First-principles data

Calculations on Ca1 Cl6 Sn1 [R-3] with PET-OMat-S (machine-learned potential) yield a Voigt–Reuss–Hill shear modulus of 11.00 GPa, a VRH-averaged elastic modulus E of 26.94 GPa, an elastic tensor component C11 of 27.52 GPa, an elastic tensor component C12 of 4.07 GPa, an elastic tensor component C13 of 13.38 GPa and an elastic tensor component C33 of 37.23 GPa.
Calculations on Cs2LiRhF6 [P-3m1] with SevenNet-l3i5 (machine-learned potential) yield a Voigt–Reuss–Hill shear modulus of 5.13 GPa, a VRH-averaged elastic modulus E of 14.20 GPa, an elastic tensor component C11 of 35.36 GPa, an elastic tensor component C12 of 15.23 GPa, an elastic tensor component C13 of 6.42 GPa and an elastic tensor component C33 of 56.88 GPa.
With LDA, we obtain for SrAuSeF [P4/nmm] a Voigt–Reuss–Hill shear modulus of 26.97 GPa, a VRH-averaged elastic modulus E of 72.34 GPa, an elastic tensor component C11 of 129.2 GPa, an elastic tensor component C12 of 59.21 GPa and an elastic tensor component C13 of 62.94 GPa.
With SevenNet-0 (machine-learned potential), we obtain for C3 O1 Zr4 [R-3m] a Voigt–Reuss–Hill shear modulus of 103.6 GPa, a VRH-averaged elastic modulus E of 269.8 GPa, an elastic tensor component C11 of 377.5 GPa, an elastic tensor component C12 of 156.3 GPa, an elastic tensor component C13 of 157.6 GPa and an elastic tensor component C33 of 344.9 GPa.